{"formula": "HfSnO4", "sg": "Cmmm", "case": "N on O's site, site 4i at 0 0.31 0", "xc": "r²SCAN with HSE06 band edges", "remark": "further charges may be stable", "unpaired electron count at charge 0": 1, "unpaired electron count at charge -1": 0.00}